First-principles data

When an In atom (bonded to 5 O; 3.87 Å from the defect) at interstitial H (charge -1; as a hydroxyl; nearest metals Zn at 2.4 Å, Ga at 2.5 Å, In at 2.6 Å, In at 2.7 Å and Zn at 3.0 Å) in a-InGaZnO$_{4}$ model prepared by cooling at 3 K/ps is calculated with r²SCAN (remark: not checked against measurements; a learned potential made the glass; it may ionize in a larger cell; metals trap two of the electrons, and in HSE06 such forms are almost never as stable as charge +1; includes a lasting rearrangement of the glass; without the cell's charged background, about 0.2 eV higher per unit of positive charge; with the core hole its sign may differ), the initial-state In 1s core-level binding energy shift relative to the In average in the defect-free film is 0.38 eV and the defect-induced initial-state shift in the In 1s binding energy of the same atom is 0.10 eV. We ran r²SCAN on an In atom (bonded to 6 O; 3.74 Å from the defect) at interstitial H (charge -1; as H on metal; nearest metals Zn at 1.6 Å, Zn at 1.7 Å, In at 2.7 Å, Zn at 2.7 Å and In at 2.8 Å) in a-In-Zn-O (cation ratio In:Zn = 1:3) (remark: not checked against measurements; a learned potential made the glass; usually not the lowest form at this charge; without the cell's charged background, about 0.2 eV higher per unit of positive charge; with the core hole its sign may differ) and found that its initial-state In 1s core-level binding energy shift relative to the In average in the defect-free film is 0.01 eV and its defect-induced initial-state shift in the In 1s binding energy of the same atom is -0.01 eV. We ran r²SCAN on an In atom (neighbours O at 2.07, 2.11, 2.16 and 2.21 Å; H at 1.80 Å; nearest metal Ga at 3.03 Å; 1.6 Å from the defect) at an O vacancy holding two H (charge +2; as one H on metal and a hydroxyl; the missing O was bonded to 2 In, 1 Ga and 1 Zn; nearest metals In at 1.6 Å, Ga at 2.4 Å, In at 2.5 Å, Zn at 2.8 Å and In at 3.7 Å) in amorphous InGaZnO_x (In/Ga/Zn molar ratio 4/1/1) (remark: not checked against measurements; a learned potential made the glass; without the cell's charged background, about 0.2 eV higher per unit of positive charge; with the core hole its sign may differ) and found that its initial-state In 1s core-level binding energy shift relative to the In average in the defect-free film is 0.24 eV and its defect-induced initial-state shift in the In 1s binding energy of the same atom is 0.65 eV. We ran r²SCAN on an In atom (bonded to 6 O; 3.91 Å from the defect) at an O vacancy (charge 0; the missing O was bonded to 2 In and 2 Zn; nearest metals Zn at 1.6 Å, In at 1.9 Å, In at 2.2 Å, Zn at 2.4 Å and In at 3.5 Å) in amorphous In-Ga-Zn oxide (In:Ga:Zn = 2:1:1) (remark: not checked against measurements; a learned potential made the glass; with the core hole its sign may differ) and found that its initial-state In 1s core-level binding energy shift relative to the In average in the defect-free film is 0.20 eV and its defect-induced initial-state shift in the In 1s binding energy of the same atom is 0.07 eV. We ran r²SCAN on an In atom (bonded to 6 O and 1 H; to 6 O without the defect; 2.02 Å from the defect) at interstitial H (charge -1; as H on metal; nearest metals In at 1.8 Å, In at 2.0 Å, In at 2.2 Å, In at 3.0 Å and In at 3.4 Å) in amorphous In$_{2}$O$_{3}$ (remark: not checked against measurements; a learned potential made the glass; usually not the lowest form at this charge; includes a lasting rearrangement of the glass; without the cell's charged background, about 0.2 eV higher per unit of positive charge; with the core hole its sign may differ) and found that its initial-state In 1s core-level binding energy shift relative to the In average in the defect-free film is 0.33 eV and its defect-induced initial-state shift in the In 1s binding energy of the same atom is 0.07 eV. We ran r²SCAN on an In atom (bonded to 4 O; to 5 O without the defect; 3.82 Å from the defect) at an O vacancy holding one H (charge -1; as H on metal; the missing O was bonded to 1 Ga and 2 Zn; nearest metals Ga at 1.5 Å, Zn at 1.7 Å, Zn at 1.8 Å, Zn at 2.7 Å and Ga at 3.3 Å) in amorphous InGaZnO_x (In/Ga/Zn molar ratio 1/3/6) (remark: not checked against measurements; a learned potential made the glass; metals trap two of the electrons, and in HSE06 such forms are almost never as stable as charge +1; without the cell's charged background, about 0.2 eV higher per unit of positive charge; with the core hole its sign may differ) and found that its initial-state In 1s core-level binding energy shift relative to the In average in the defect-free film is -0.03 eV and its defect-induced initial-state shift in the In 1s binding energy of the same atom is -0.32 eV. We ran r²SCAN on an In atom (bonded to 5 O; 3.54 Å from the defect) at an O vacancy holding one H (charge -1; as H on metal; the missing O was bonded to 1 In and 2 Ga; nearest metals Ga at 1.5 Å, Ga at 1.7 Å, In at 2.7 Å, Zn at 3.1 Å and In at 3.5 Å) in amorphous InGaZnO_x (In/Ga/Zn molar ratio 1/3/2) (remark: not checked against measurements; a learned potential made the glass; metals trap two of the electrons, and in HSE06 such forms are almost never as stable as charge +1; without the cell's charged background, about 0.2 eV higher per unit of positive charge; with the core hole its sign may differ) and found that its initial-state In 1s core-level binding energy shift relative to the In average in the defect-free film is -0.09 eV and its defect-induced initial-state shift in the In 1s binding energy of the same atom is -0.20 eV. We ran r²SCAN on an In atom (bonded to 5 O; 2.99 Å from the defect) at interstitial H (charge +1; as a hydroxyl; nearest metals In at 2.6 Å, In at 2.7 Å, In at 2.9 Å, In at 3.0 Å and In at 3.2 Å) in a-In-Zn-O (cation ratio In:Zn = 5:1) (remark: not checked against measurements; a learned potential made the glass; without the cell's charged background, about 0.2 eV higher per unit of positive charge; with the core hole its sign may differ) and found that its initial-state In 1s core-level binding energy shift relative to the In average in the defect-free film is 0.18 eV and its defect-induced initial-state shift in the In 1s binding energy of the same atom is 0.14 eV. When an In atom (bonded to 5 O; to 4 O without the defect; 2.62 Å from the defect) at an O vacancy (charge 0; the missing O was bonded to 2 In and 1 Zn; nearest metals In at 2.0 Å, Zn at 2.1 Å, In at 2.6 Å, In at 2.7 Å and Ga at 3.4 Å) in amorphous InGaZnO_x (In/Ga/Zn molar ratio 3/1/1) is calculated with r²SCAN (remark: not checked against measurements; a learned potential made the glass; it may ionize in a larger cell; with the core hole its sign may differ), the initial-state In 1s core-level binding energy shift relative to the In average in the defect-free film is 0.31 eV and the defect-induced initial-state shift in the In 1s binding energy of the same atom is -0.13 eV. We ran r²SCAN on an In atom (bonded to 6 O; 3.71 Å from the defect) at an O vacancy holding one H (charge -1; as H on metal; the missing O was bonded to 2 In and 2 Ga; nearest metals Ga at 2.0 Å, In at 2.2 Å, In at 2.4 Å, Ga at 2.5 Å and Ga at 3.3 Å) in a-In-Ga-O (cation ratio In:Ga = 3:1) (remark: not checked against measurements; a learned potential made the glass; it may ionize in a larger cell; metals trap two of the electrons, and in HSE06 such forms are almost never as stable as charge +1; includes a lasting rearrangement of the glass; without the cell's charged background, about 0.2 eV higher per unit of positive charge; with the core hole its sign may differ) and found that its initial-state In 1s core-level binding energy shift relative to the In average in the defect-free film is -0.44 eV and its defect-induced initial-state shift in the In 1s binding energy of the same atom is -0.15 eV. When an In atom (neighbours O at 2.12, 2.16, 2.16 and 2.18 Å; H at 1.75 Å; nearest metal Ga at 3.24 Å; 1.75 Å from the defect) at interstitial H (charge -1; as H on metal; nearest metals In at 1.7 Å, Ga at 2.5 Å, Ga at 2.6 Å, Zn at 3.2 Å and Ga at 3.3 Å) in amorphous InGaZnO_x (In/Ga/Zn molar ratio 2/2/1) is calculated with r²SCAN (remark: not checked against measurements; a learned potential made the glass; usually not the lowest form at this charge; includes a lasting rearrangement of the glass; without the cell's charged background, about 0.2 eV higher per unit of positive charge; with the core hole its sign may differ), the initial-state In 1s core-level binding energy shift relative to the In average in the defect-free film is -0.26 eV and the defect-induced initial-state shift in the In 1s binding energy of the same atom is -0.37 eV. We ran r²SCAN on an In atom (bonded to 4 O; to 5 O without the defect; 2.88 Å from the defect) at interstitial H (charge -1; as a hydroxyl; nearest metals Zn at 2.4 Å, Zn at 2.5 Å, In at 2.5 Å, In at 2.9 Å and In at 3.3 Å) in amorphous InGaZnO_x (In/Ga/Zn molar ratio 5/1/3) (remark: not checked against measurements; a learned potential made the glass; it may ionize in a larger cell; metals trap two of the electrons, and in HSE06 such forms are almost never as stable as charge +1; includes a lasting rearrangement of the glass; without the cell's charged background, about 0.2 eV higher per unit of positive charge; with the core hole its sign may differ) and found that its initial-state In 1s core-level binding energy shift relative to the In average in the defect-free film is 0.05 eV and its defect-induced initial-state shift in the In 1s binding energy of the same atom is -0.34 eV. We ran r²SCAN on an In atom (bonded to 6 O; 3.97 Å from the defect) at an O vacancy holding one H (charge -1; as H on metal; the missing O was bonded to 1 In and 2 Zn; nearest metals Zn at 1.9 Å, Zn at 2.2 Å, In at 2.4 Å, In at 2.8 Å and Zn at 3.1 Å) in amorphous In-Ga-Zn oxide (In:Ga:Zn = 2:1:3) (remark: not checked against measurements; a learned potential made the glass; it may ionize in a larger cell; metals trap two of the electrons, and in HSE06 such forms are almost never as stable as charge +1; without the cell's charged background, about 0.2 eV higher per unit of positive charge; with the core hole its sign may differ) and found that its initial-state In 1s core-level binding energy shift relative to the In average in the defect-free film is 0.33 eV and its defect-induced initial-state shift in the In 1s binding energy of the same atom is -0.28 eV. When an In atom (bonded to 6 O; 3.66 Å from the defect) at interstitial H (charge -1; as a hydroxyl; nearest metals In at 2.5 Å, In at 2.6 Å, In at 2.8 Å, In at 2.8 Å and Zn at 3.4 Å) in amorphous InGaZnO_x (In/Ga/Zn molar ratio 10/1/1) is calculated with r²SCAN (remark: not checked against measurements; a learned potential made the glass; it may ionize in a larger cell; metals trap two of the electrons, and in HSE06 such forms are almost never as stable as charge +1; without the cell's charged background, about 0.2 eV higher per unit of positive charge; with the core hole its sign may differ), the initial-state In 1s core-level binding energy shift relative to the In average in the defect-free film is -0.33 eV and the defect-induced initial-state shift in the In 1s binding energy of the same atom is -0.30 eV. When an In atom (with a share of the trapped electrons; neighbours O at 2.17, 2.19, 2.22 and 2.29 Å; nearest metal In at 2.97 Å; 3.59 Å from the defect) at interstitial H (charge -1; as a hydroxyl; nearest metals In at 2.4 Å, In at 2.6 Å, In at 2.7 Å, In at 2.8 Å and Ga at 3.1 Å) in a-In-Ga-O (cation ratio In:Ga = 2:1) is calculated with r²SCAN (remark: not checked against measurements; a learned potential made the glass; metals trap two of the electrons, and in HSE06 such forms are almost never as stable as charge +1; without the cell's charged background, about 0.2 eV higher per unit of positive charge; with the core hole its sign may differ), the initial-state In 1s core-level binding energy shift relative to the In average in the defect-free film is 0.37 eV and the defect-induced initial-state shift in the In 1s binding energy of the same atom is 0.58 eV. When an In atom (bonded to 4 O; to 5 O without the defect; 2.71 Å from the defect) at an O vacancy (charge +2; the missing O was bonded to 4 In; nearest metals In at 1.8 Å, In at 2.3 Å, In at 2.7 Å, In at 2.7 Å and In at 3.4 Å) in a-In-Zn-O (cation ratio In:Zn = 1:1) is calculated with r²SCAN (remark: not checked against measurements; a learned potential made the glass; the structure isn't a minimum in HSE06; includes a lasting rearrangement of the glass; without the cell's charged background, about 0.2 eV higher per unit of positive charge; with the core hole its sign may differ), the initial-state In 1s core-level binding energy shift relative to the In average in the defect-free film is 0.34 eV and the defect-induced initial-state shift in the In 1s binding energy of the same atom is -0.17 eV. We ran r²SCAN on an In atom (bonded to 6 O; 2.94 Å from the defect) at interstitial H (charge +1; as a hydroxyl; nearest metals Zn at 2.4 Å, Zn at 2.5 Å, In at 2.6 Å, In at 2.7 Å and In at 2.9 Å) in amorphous In-Zn oxide (In:Zn = 2:1) (remark: not checked against measurements; a learned potential made the glass; without the cell's charged background, about 0.2 eV higher per unit of positive charge; with the core hole its sign may differ) and found that its initial-state In 1s core-level binding energy shift relative to the In average in the defect-free film is -0.29 eV and its defect-induced initial-state shift in the In 1s binding energy of the same atom is 0.11 eV. When an In atom (bonded to 6 O; 2.72 Å from the defect) at interstitial H (charge -1; as a hydroxyl; nearest metals Zn at 2.4 Å, Zn at 2.5 Å, In at 2.7 Å, Zn at 2.9 Å and Zn at 3.3 Å) in amorphous In-Ga-Zn oxide (In:Ga:Zn = 5:1:6) is calculated with r²SCAN (remark: not checked against measurements; a learned potential made the glass; it may ionize in a larger cell; metals trap two of the electrons, and in HSE06 such forms are almost never as stable as charge +1; without the cell's charged background, about 0.2 eV higher per unit of positive charge; with the core hole its sign may differ), the initial-state In 1s core-level binding energy shift relative to the In average in the defect-free film is 0.05 eV and the defect-induced initial-state shift in the In 1s binding energy of the same atom is 0.07 eV. When an In atom (bonded to 5 O; 2.87 Å from the defect) at interstitial H (charge +1; as a hydroxyl; nearest metals Ga at 2.5 Å, In at 2.6 Å, In at 2.6 Å, In at 2.9 Å and In at 2.9 Å) in a-In-Ga-O (cation ratio In:Ga = 1:2) is calculated with r²SCAN (remark: not checked against measurements; a learned potential made the glass; includes a lasting rearrangement of the glass; without the cell's charged background, about 0.2 eV higher per unit of positive charge; with the core hole its sign may differ), the initial-state In 1s core-level binding energy shift relative to the In average in the defect-free film is 0.09 eV and the defect-induced initial-state shift in the In 1s binding energy of the same atom is 0.24 eV. We ran r²SCAN on an In atom (bonded to 6 O; 3.48 Å from the defect) at interstitial H (charge -1; as H on metal; nearest metals In at 1.8 Å, Ga at 2.2 Å, Ga at 2.7 Å, Zn at 3.1 Å and In at 3.1 Å) in amorphous InGaZnO_x (In/Ga/Zn molar ratio 1/2/1) (remark: not checked against measurements; a learned potential made the glass; usually not the lowest form at this charge; without the cell's charged background, about 0.2 eV higher per unit of positive charge; with the core hole its sign may differ) and found that its initial-state In 1s core-level binding energy shift relative to the In average in the defect-free film is 0.22 eV and its defect-induced initial-state shift in the In 1s binding energy of the same atom is -0.03 eV. We ran r²SCAN on an In atom (bonded to 5 O; 2.79 Å from the defect) at an O vacancy (charge +2; the missing O was bonded to 2 In and 2 Zn; nearest metals In at 2.4 Å, Zn at 2.7 Å, In at 2.8 Å, Zn at 3.2 Å and In at 3.6 Å) in amorphous In-Ga-Zn oxide (In:Ga:Zn = 2:1:2) (remark: not checked against measurements; a learned potential made the glass; includes a lasting rearrangement of the glass; without the cell's charged background, about 0.2 eV higher per unit of positive charge; with the core hole its sign may differ) and found that its initial-state In 1s core-level binding energy shift relative to the In average in the defect-free film is -0.13 eV and its defect-induced initial-state shift in the In 1s binding energy of the same atom is -0.40 eV.